DFT results

## amorphous In-Zn oxide (In:Zn = 5:1), Zn atom (bonded to 4 O; 3.83 Å from the defect) at an O vacancy (charge 0; the missing O was bonded to 3 In; nearest metals In at 1.7 Å, In at 1.8 Å, In at 2.1 Å, In at 3.5 Å and In at 3.8 Å)
r2SCAN meta-GGA results
remark: such values missed their lab check; a learned potential made the glass; it may ionize in a larger cell; the sign means little, as η is near 1
⁶⁷Zn NMR quadrupolar coupling parameter C_Q: 15.8 MHz
quadrupolar asymmetry: 0.98

## α-gallium nitride, P(N)–V(Ga) pair, spin state with total moment 1 μB for defect charge 0 and 0 μB for defect charge -1
HISS results
remark: the same atoms are lower as another defect; it has rearranged away from the named sites; this method missed its lab check
E(-1/0) - E_VBM: 3.70 eV
E_CBM - E(-1/0): 0.36 eV